DFT results

Si, vacancy-vacancy pair (Vac<sub>Si</sub>–Vac<sub>Si</sub>), charge +1, spin 1/2, about C2h symmetry, nucleus: Si with 4 Si at 2.35 to 2.37 Å, 3.8 Å from the atom with the most spin, mean of 2 alike
functional: PBEsol on HSE06 geometries
remark: the ground state is unsure; not the lowest state that a search found
net spin on the atom (in its Voronoi cell): 0.024 electrons

4H-SiC, vacancy-vacancy pair (Vac<sub>C</sub>–Vac<sub>C</sub>), 4H polytype, charge +1, spin 1/2, on the hexagonal site of C and the quasi-cubic site of C, about Cs symmetry, nucleus: C with 4 Si at 1.87 to 1.90 Å, 1.88 Å from the atom with the most spin, mean of 2 alike
functional: r2SCAN on HSE06 geometries
net spin on the atom (in its Voronoi cell): 0.017 electrons